DFT results

- Cs₃OI [#221]: PBEsol CBM effective mass 0.30 mₑ
- Rb₂SrSnS₄ [#121]: r2SCAN+D3(BJ) CBM effective mass 0.43 mₑ
- ordered Mg₀.₂₅Cd₀.₅Zn₀.₂₅Se [#156]: r²SCAN CBM effective mass 0.13 mₑ
- Cs6Te2SeS [P3]: r2SCAN+SOC (remark: doubtful) CBM effective mass 0.61 mₑ
- MgZn₅S₅Se [#156]: PBEsol+D3 CBM effective mass 0.16 mₑ
- InAl₂P₂N [#119]: r²SCAN CBM effective mass 0.13 mₑ
- Ca2ZnNAs [P21/m]: r²SCAN CBM effective mass 0.72 mₑ
- LiYC [#216]: TASK CBM effective mass 1.49 mₑ
- LaBiO₂Te [#107]: HSE06 CBM effective mass 0.21 mₑ
- Rb₂YScSe₄ [#10]: r²SCAN (remark: doubtful) CBM effective mass 0.68 mₑ
- BaSrScNbO₆ [#8]: HLE16 (remark: doubtful) CBM effective mass 0.92 mₑ
- Ca₆Te₂S₃Se [#5]: r²SCAN (remark: doubtful) CBM effective mass 0.41 mₑ
- Sc₂O₂S [#164]: AM05 CBM effective mass 0.79 mₑ
- SrPb₄S₅ [#71]: r²SCAN (remark: doubtful) CBM effective mass 0.43 mₑ
- RbCsZnO₂ [#107]: BLYP CBM effective mass 0.51 mₑ
- In3GaAlP5 [Imm2]: PBEsol CBM effective mass 0.10 mₑ